DFT results

At the r²SCAN level, elpasolite Cs2KFeF6 shows a maximum local magnetic moment of 4.03 μ_B, a spontaneous magnetization of 0.32 T and a FM stabilisation energy against the most favourable competing order of 0.0 meV per magnetic atom.